Computed values

crystal; case; functional; remark; C_Q (e²qQ/h) of ¹⁷O [MHz]; electric field gradient asymmetry parameter
InGaZnO4 in a low-density amorphous state at 5.53 g/cm³; O atom (bonded to 1 Ga and 2 Zn at 1.83 to 2.00 Å), defect-free, quenched sample 7; r2SCAN; "such values missed their lab check; a learned potential made the glass"; -3.67; 0.66